Computed values

[r2SCAN+rVV10] otherwise H-covered Si(001)-2×1 with unrebonded SB steps, reaction AsH3(g) → AsH2* + H* (dissociative adsorption) at two neighbouring atoms of a step's edge (bare Si and bare Si), 4.73 nm² cell: transition-state interatomic distance of the As–Si bond made in the reaction = 2.39 Å, transition-state interatomic distance of the H–Si bond made in the reaction = 2.63 Å, d(As–H) at the TS (bond cleaved) = 1.53 Å, lower limit of the transition-state imaginary frequency = 64 cm^-1